Computed values

Crystal  Space group  System  Method  Result
C10H14O4Pt  P-1, no. 2  under biaxial strain of -2.4% in the (001) plane, other dimensions fixed  HSE06+D3  electron effective mass 2.36 m_e
Cr2Ni2C  R-3m, no. 166  -  r²SCAN  average DOS within approximately ±0.2 eV of the Fermi level 1.317 states/eV per atom